Te2AsPSe (space group C2/m) by PBEsol (remark: doubtful: the gap is so narrow that the bands may be inverted) -> hole mass (harmonic mean over directions) 0.250 m_e
LiBaBi (space group P63/mmc) by PBEsol -> hole mass (harmonic mean over directions) 0.112 m_e, shear modulus (Hill average) 23.01 GPa, Young's modulus (Hill average) 54.90 GPa, elastic constant C11 66.70 GPa, elastic constant C12 12.06 GPa
LuMoN3 (space group Cmcm) by r2SCAN -> hole mass (harmonic mean over directions) 0.719 m_e
RbCdSbF6 (space group P312) by PBEsol (remark: doubtful) -> hole mass (harmonic mean over directions) 5.244 m_e
RbIBr2 (space group R-3m) by PBEsol -> hole mass (harmonic mean over directions) 1.875 m_e, elastic constant C11 8.00 GPa, elastic constant C12 6.64 GPa, elastic constant C13 7.10 GPa, elastic constant C33 14.95 GPa
Sc2MgO4 (space group R3m) by PBEsol -> hole mass (harmonic mean over directions) 1.014 m_e, shear modulus (Hill average) 60.43 GPa, Young's modulus (Hill average) 159.9 GPa, elastic constant C11 258.1 GPa, elastic constant C12 155.8 GPa
MgZn3Hg2S5Se (space group Cm) by LDA -> hole mass (harmonic mean over directions) 0.223 m_e
Cu2Sc2S3Te (space group C2) by r²SCAN+SOC -> hole mass (harmonic mean over directions) 0.320 m_e
CsRb2AuC4N4 (space group Cc) by HSE06 (remark: doubtful) -> hole mass (harmonic mean over directions) 8.404 m_e
BaB2SiSe6 (space group P1) by HLE17 (remark: doubtful) -> hole mass (harmonic mean over directions) 1.823 m_e
Ca4AsSe2Cl (space group I4/mmm) by PBEsol (remark: doubtful) -> hole mass (harmonic mean over directions) 0.508 m_e
BaMoPO6 (space group P312) by HSE06 (remark: not the ground state; doubtful) -> hole mass (harmonic mean over directions) 2.680 m_e
SnZn3Se2STe (space group Cm) by PBEsol -> hole mass (harmonic mean over directions) 0.563 m_e, shear modulus (Hill average) 17.42 GPa, Young's modulus (Hill average) 46.47 GPa, Poisson's ratio (Hill average) 0.334, longitudinal speed of sound in a polycrystal 3.619 km/s
TlSeO3F (space group P21/m) by PBEsol -> hole mass (harmonic mean over directions) 1.456 m_e, highest zone-centre vibration of the computed cell 793.2 cm⁻¹
Sn2Pt2S4TeSe3 (space group Cm) by rev-vdW-DF2 (remark: doubtful) -> hole mass (harmonic mean over directions) 0.611 m_e
ZrRhAs (space group F-43m) by r2SCAN -> hole mass (harmonic mean over directions) 0.333 m_e